DFT results

At the detailed balance with unit sticking on RPBE//rev-vdW-DF2 level, CH3NH2 on the Si-terminated (110) surface of Mo3Si (remark: the same calculation in rev-vdW-DF2 missed its lab check on binding energies) shows a log10 k_des (s⁻¹) at 200 °C of 11.4, a log10 k_des (s⁻¹) at 300 °C of 12.4 and a log10 k_des (s⁻¹) at 400 °C of 13.0.
At the HSE06 on r2SCAN geometries level, an O atom (bonded to 4 In; 3.77 Å from the defect) at interstitial H (charge +1; as a hydroxyl; nearest metals In at 2.5 Å, In at 2.6 Å, In at 2.7 Å, In at 2.7 Å and In at 2.7 Å) in amorphous-phase In2O3 (remark: such values missed their lab check; a learned potential made the glass; the sign means little, as η is near 1) shows an electric quadrupole coupling constant C_Q of the O-17 nucleus of 2.16 MHz.
At the B3LYP-D4/C-PCM level, the Si–Cl cleavage step in the wet etching of SiO2 containing residual Cl by aqueous HF2⁻ (cluster model Si(OSiH3)3-Cl) (3 further explicit waters, etchant at 1 mol/L, associative path) (remark: this method missed its lab check) shows a Gibbs free energy at 25 °C of the upper point relative to the lower point (points taken from the ωB97M-V barrier) of 57.3 kJ/mol.
At the r2SCAN meta-GGA level, an O atom (bonded to 1 In and 2 Ga; 3.44 Å from the defect) at an O vacancy holding one H (charge -1; as H on metal; the missing O was bonded to 1 In, 2 Ga and 1 Zn; nearest metals Zn at 1.8 Å, Ga at 2.2 Å, Ga at 2.4 Å, In at 2.5 Å and Ga at 2.9 Å) in amorphous-phase InGaZnO4 (remark: not checked against measurements; a learned potential made the glass; it may ionize in a larger cell; metals trap two of the electrons, and in HSE06 such forms are almost never as stable as charge +1; includes a lasting rearrangement of the glass; without the cell's charged background, about 0.2 eV higher per unit of positive charge; with the core hole its sign may differ) shows an O 1s BE shift (initial state only) vs. mean O BE of the defect-free film of 0.08 eV and an initial-state O 1s core-level binding energy shift relative to the same atom in the defect-free structure of -0.09 eV.
At the r2SCAN+rVV10 level, the GaN(10-10)-supported Mn_3 cluster (bare support) (lowest form found, unreacted with the surface) (remark: this method missed its lab check) shows an E_b/n relative to isolated adatoms (positive = attractive) of 0.09 eV, an energy to remove one atom from the cluster as an isolated adatom of 0.12 eV and an E_b = (E_slab + n E_atom − E_cluster/slab)/n of 2.60 eV.
According to r2SCAN + Kubo-Greenwood on PBEsol geometries, random vacancies on the W sublattice of hexagonal Al5W (P6_322) (6.2 per 100 lattice sites, or 38% of the W sites, atoms at rest, averaged over directions) (remark: not checked against measurements) has a ρ_0 of 130 μΩ·cm and a concentration-normalised residual resistivity of the defects of 21 μΩ cm per % of sites.
According to B2GP-PLYP-D3(BJ)//ωB97X-D3(BJ), gaseous SnMe3(GeH3) (name: (germyl)trimethyltin) (remark: not checked against measurements; the ion is at best metastable) has an electron affinity E(optimized neutral) − E(optimized anion) of -0.18 eV and an anion VDE of 1.09 eV.
According to DD-PBE0 on r2SCAN+rVV10 geometries, Ruddlesden–Popper Sr3Zr2O7 (Cmc2_1) has a calculated bandgap of 6.0 eV.